DFT results

According to r2SCAN+rVV10, Tl₂Y₂TiS₆ (C2/m) has a Tl 6s orbital occupancy per atom of 1.9, an occupied Tl 6s band centre relative to the VBM of -4.48 eV, a Tl 6p orbital occupancy per atom of 0.9, an Y 4d orbital occupancy per atom of 1.8, a Ti 3d orbital occupancy per atom of 2.5 and an occupied Ti 3d band centre relative to the VBM of -3.07 eV. According to r2SCAN+rVV10, Cu₂CdI₂Br₂ (P2) has a Br 4p orbital occupancy per atom of 5.6 and an occupied Br 4p band centre relative to the VBM of -3.87 eV. At the r2SCAN level, SrPt₃In₃ (Pmmn) shows a Pt 5d orbital occupancy per atom of 9.1, a platinum 5d band centre (filled states only, Fermi level at zero) of -3.13 eV, an In 5s orbital occupancy per atom of 1.2, an indium 5s band centre (filled states only, Fermi level at zero) of -5.93 eV, an In 5p orbital occupancy per atom of 2.1 and an indium 5p band centre (filled states only, Fermi level at zero) of -3.45 eV. At the r2SCAN level, CaAg₃ (R3̄m) shows an Ag 4d orbital occupancy per atom of 9.9 and a silver 4d band centre (filled states only, Fermi level at zero) of -4.97 eV.